Computed values

* AgNb₂S₄ [#156]: r2SCAN+rVV10 layer thickness between outermost nuclei 10.36 Å, layer strain when freed 0.0 %, layer spacing in the crystal 13.39 Å, shortest contact between layers 3.59 Å
* Ba₅Nb₂O₉(O₂) [#15], (001) surface plane, outermost layer half a plane of O, subsurface Ba, from the bulk band edges: HSE electron affinity -0.42 eV
* SrSnTeO₆ [#149], Sn monovacancy: r2SCAN with HSE06 band edges unpaired electrons (charge -4) 0.00
* PtS [#84], F incorporated on the S sublattice: r2SCAN with HSE06 band edges transition level above valence band (+1/0) 1.21 eV, transition level below conduction band (+1/0) 0.04 eV
* MgCd7O8 [P3m1], V on Mg's site: HSE transition level above valence band (+3/+2) 1.09 eV, transition level below conduction band (+3/+2) 0.37 eV
* As₂Te₂S [#166], (101̄4) surface plane, outermost layer As, subsurface Te, from the bulk band edges: r2SCAN+rVV10 ionization potential 5.07 eV
* CaZrV₂O₈ [#119], Zr monovacancy: r2SCAN with HSE06 band edges (remark: further charges may be stable) zero phonon line (electron capture at charge -1) 2.16 eV, relaxation energy (electron capture at charge -1) 1.93 eV
* CdCN2 [R-3m], Ag on Cd's site: HSE (remark: further charges may be stable) transition level above valence band (0/-1) 0.84 eV, transition level below conduction band (0/-1) 2.79 eV
* CdP2 [Pna21], O on P's site, site 4a at 0.01 0.73 0.15, in the growth that favours it most: r2SCAN with HSE06 band edges formation energy with Fermi level in mid gap 2.35 eV
* trirutile-type Li₂GeF₆, Ge-on-Li antisite defect, at the allowed chemical potentials that minimize its formation energy: r2SCAN with HSE06 band edges (remark: further charges may be stable) formation energy with Fermi level at valence band top (charge +3) -10.48 eV, formation energy with Fermi level at valence band top (charge +2) -6.55 eV, formation energy with Fermi level at valence band top (charge +1) -3.60 eV
* AlVO₄ [#20], (110) surface plane, outermost layer O, subsurface AlVO₂: r²SCAN filled surface states above valence top 0.48 eV, tensile surface stress averaged over directions -0.1 N/m
* Ba₆Pd₂Ag [#162], (101̄0) surface plane, outermost layer Ba₂Ag, subsurface Ba₂Pd and, on the other side, outermost layer Ba₂Pd, subsurface Ba₂Pd: r²SCAN mean surface energy 0.46 J/m², mean tensile surface stress averaged over directions 0.1 N/m
* Ba2GeTe2S2 [P21/m], (001) surface, ending in Ba over Te and 2 S, from the bulk band edges: HSE ionization potential 3.93 eV
* ZrP₂O₆F₂ [#164]: r2SCAN+rVV10 exfoliation energy 17.2 meV/Å², exfoliation energy 40 meV/atom, layer ionisation energy 8.29 eV, layer electron affinity 3.40 eV, layer thickness between outermost nuclei 6.28 Å
* Hf₃SiO₈ [#121], interchange of one Hf atom and one Si atom, charge: 0: r²SCAN energy to exchange two nearby atoms 1.77 eV
* BaAl4O7 [Pnma], interstitial O: r2SCAN with HSE06 band edges (remark: further charges may be stable) zero phonon line (electron capture at charge -1) 3.30 eV, relaxation energy (electron capture at charge -1) 1.91 eV, emission peak if radiative (electron capture at charge -1) 1.39 eV, emission width at 300 K (electron capture at charge -1) 0.90 eV